{"compound": "indium gallium nitride (In₅GaN₆)", "space_group": "Cm", "method": "r2SCAN+D3(BJ)", "computed E_gap [eV]": 0.00}
{"compound": "iron nickel phosphide (Fe₃NiP₄)", "space_group": "Cm", "method": "MACE-MPA-0 (machine-learned potential)", "remark": "without LO-TO splitting", "ω_max(Γ) [cm⁻¹]": 301}
{"compound": "BiAsSeTe₂", "system": "nanosheet", "method": "LDA", "ionization energy [eV]": 5.21}
{"compound": "cesium gallium phosphide (Cs₃GaP₂)", "space_group": "C2/c", "method": "PBE+D3(BJ)", "remark": "doubtful", "direction-averaged hole mass mh (harmonic mean) [m_e]": 2.088}
{"compound": "barium palladium germanide (BaPd₂Ge₂)", "space_group": "I4/mmm", "system": "external pressure of 8 GPa", "method": "LDA", "DOS within ~0.2 eV of EF [states/eV per atom]": 0.776}
{"compound": "indium aluminum arsenide (In₂AlAs₃)", "space_group": "P3m1", "method": "PBE", "elastic stiffness c44 [GPa]": 25.47, "Poisson's ratio (Hill)": 0.272, "Vickers hardness HV from an empirical formula [GPa]": 4.334, "aggregate compressional wave velocity VP [km/s]": 4.345, "transverse elastic wave velocity in the polycrystal [km/s]": 2.433, "θD^el [K]": 267.2}
{"compound": "GeBi2STe3", "system": "sheet, +3% uniaxial strain in its plane, at right angles to a shortest lattice vector", "method": "LDA", "energy relative to the unstrained structure [meV atom⁻¹]": 4.443, "in-plane uniaxial stress (+ tensile, − compressive) [N/m]": 2.386}
{"compound": "lithium niobium bismuth oxide (Li₂NbBiO₆)", "space_group": "R3", "system": "ordered R3 structure with 54% unlike-atom pairs", "method": "SCAN", "remark": "doubtful: it includes the strain energy of another functional's geometry", "formation energy [eV atom⁻¹]": -1.90}
{"compound": "NiPO₃", "system": "nanosheet", "method": "WC", "remark": "not the ground state", "total magnetic moment per atom [μ_B/atom]": 0.40}
{"compound": "GaSe", "space_group": "C2/m", "measured": "GaSe (ε, P-6m2): highest zone-centre phonon = 307.8 cm⁻¹ (298 K, A1' mode, Raman)", "method": "rev-vdW-DF2", "remark": "without LO-TO splitting", "ω_max(Γ) [cm⁻¹]": 290}
{"compound": "scandium indium gallium oxide (ScInGa₂O₆)", "space_group": "R3", "method": "HSE06", "computed E_gap [eV]": 4.51}
{"compound": "B11 ZrAg", "system": "-0.5% (100) biaxial strain", "method": "PBEsol", "DOS within ~0.2 eV of EF [states/eV per atom]": 0.560, "average band velocity magnitude at EF [10⁵ m/s]": 4.933, "energy relative to the unstrained structure [meV atom⁻¹]": 0.415, "average in-plane stress (tensile positive) [GPa]": -0.717}
{"compound": "Ga₂B₂N₃As", "space_group": "Pmm2", "method": "PET-OMAD-S (machine-learned potential)", "remark": "doubtful: it includes the strain energy of another functional's geometry", "formation energy [eV atom⁻¹]": -0.33}
{"compound": "4H-SiC", "space_group": "P63mc", "system": "started as P63mc (form 1)", "method": "TPSS", "remark": "doubtful: it includes the strain energy of another functional's geometry", "structural energy difference relative to the R3m form [meV atom⁻¹]": -0.01}
{"compound": "FePtNi₂ intermetallic", "space_group": "P2/m", "method": "PBEsol", "⟨dNN⟩ (Fe site, 12-fold coordination) [Å]": 2.570}
{"compound": "lithium silver hydride (LiAg₂H₆)", "space_group": "P321", "method": "r2SCAN+D3(BJ)", "DOS within ~0.2 eV of EF [states/eV per atom]": 0.112}
{"compound": "tantalum vanadium oxide (TaVO₅)", "space_group": "P2/m", "method": "MS2", "remark": "doubtful", "direction-averaged hole mass mh (harmonic mean) [m_e]": 1.772}
{"compound": "CuAu-ordered GaAs₀.₅Sb₀.₅", "space_group": "P4̄m2", "system": "fixed Al₂AsSb cell", "method": "PBEsol", "remark": "doubtful: the k-mesh, or the interpolation on it, may be too coarse", "Voigt–Reuss–Hill shear modulus [GPa]": 31.93, "VRH Young's modulus [GPa]": 80.82, "elastic stiffness c11 [GPa]": 100.7, "elastic stiffness c12 [GPa]": 30.95, "Poisson's ratio (Hill)": 0.266, "aggregate compressional wave velocity VP [km/s]": 4.308}
{"compound": "In₃AlP₂As₂", "space_group": "Pmm2", "method": "HSE06@PBE", "computed E_gap [eV]": 1.00}
{"compound": "CdCoO2", "space_group": "Pmc21", "system": "spins alternating (100) planes", "method": "PBE+U", "DOS within ~0.4 eV of EF [states/eV per atom]": 0.111, "largest atomic spin magnetic moment [Bohr magnetons]": 2.552}
{"compound": "Ga3N2Sb", "space_group": "P63mc", "method": "PBEsol", "DOS within ~0.4 eV of EF [states/eV per atom]": 0.198}
{"compound": "potassium lithium vanadium oxide (KLi₄VO₅)", "space_group": "P1̄", "method": "r²SCAN", "total magnetic moment per atom [μ_B/atom]": 0.00}
{"compound": "Cd₂ZnSeTe₂", "space_group": "P3m1", "system": "-0.75% (0001) biaxial strain", "method": "PBEsol", "cell volume per atom [A^3/atom]": 29.8}
{"compound": "Cu₃Al₅ intermetallic", "space_group": "Pm", "system": "-2.4% (001) biaxial strain", "method": "EAM (force field)", "energy relative to the unstrained structure [meV atom⁻¹]": 18.29, "average in-plane stress (tensile positive) [GPa]": -9.412}